Computed values

Task: estimate the GGA-PBEsol result for MgLuPdAg (space group F-43m).
Answer: electronic DOS in a window of about ±0.2 eV centered on the Fermi energy 0.589 states/eV per atom, avg. Fermi velocity vF 6.766 10⁵ m/s, Voigt–Reuss–Hill shear modulus 27.06 GPa, Young's modulus E in the Hill approximation 73.94 GPa, orientationally averaged unscreened plasma frequency 6.634 eV and direction-averaged resistivity scaling figure of merit (ρ0λ) 8.527 10⁻¹⁶ Ω m²

Task: estimate the optB88-vdW result for HfTiSe2Te2 (space group P2/m) (ε_[010] = -2%, uniaxial).
Answer: electronic DOS in a window of about ±0.2 eV centered on the Fermi energy 0.281 states/eV per atom, strain energy per atom 2.697 meV/atom and uniaxial stress (tension positive) -1.585 GPa

Q: What does vdW-DF-cx give for Ag3Al (space group Cmmm) (on the lattice of Zn3Al)?
A: The electronic DOS in a window of about ±0.2 eV centered on the Fermi energy is 0.270 states/eV per atom.

Task: estimate the HSE06 result for SnGe3C2 (space group P3m1).
Answer: electronic DOS in a window of about ±0.2 eV centered on the Fermi energy 0.101 states/eV per atom

Task: estimate the LDA result for Nb2MoAl (space group P42/mmc).
Answer: electronic DOS in a window of about ±0.2 eV centered on the Fermi energy 1.137 states/eV per atom

Task: estimate the r²SCAN result for Ti2Ag (space group I4/mmm) (ε_[100] = +2%, uniaxial).
Answer: electronic DOS in a window of about ±0.2 eV centered on the Fermi energy 0.507 states/eV per atom, avg. Fermi velocity vF 4.020 10⁵ m/s, strain energy per atom 2.262 meV/atom and uniaxial stress (tension positive) 2.401 GPa

Q: What does GGA-PBEsol give for A15 V3Sn (ε_[110] = -0.5%, uniaxial)?
A: The electronic DOS in a window of about ±0.2 eV centered on the Fermi energy is 1.594 states/eV per atom, the strain energy per atom is -0.127 meV/atom and the uniaxial stress (tension positive) is 0.167 GPa.

Task: estimate the LDA result for Sc3Ir2Ga (space group P4/mmm) (remark: doubtful).
Answer: electronic DOS in a window of about ±0.2 eV centered on the Fermi energy 0.353 states/eV per atom

Q: What does AM05 give for PdNiSn (space group P42/mmc) (keeping the CuNiSn lattice)?
A: The electronic DOS in a window of about ±0.2 eV centered on the Fermi energy is 0.530 states/eV per atom and the maximum local spin moment is 0.000 μB.

Task: estimate the GGA-PBEsol result for Pt3S (space group Cmcm).
Answer: electronic DOS in a window of about ±0.2 eV centered on the Fermi energy 0.642 states/eV per atom

Task: estimate the r²SCAN result for Sc3Al4Ge2 (space group P-62m) (keeping the Y3Al4Ge2 lattice).
Answer: electronic DOS in a window of about ±0.2 eV centered on the Fermi energy 0.568 states/eV per atom

Q: What does GGA-PBEsol give for BaLaGa2O6 (space group Fm-3m)?
A: The electronic DOS in a window of about ±0.2 eV centered on the Fermi energy is 0.930 states/eV per atom, the Voigt–Reuss–Hill shear modulus is 56.87 GPa, the Young's modulus E in the Hill approximation is 153.0 GPa, the elastic stiffness constant C11 is 256.7 GPa, the elastic stiffness constant C12 is 118.2 GPa and the elastic stiffness constant C44 is 49.84 GPa.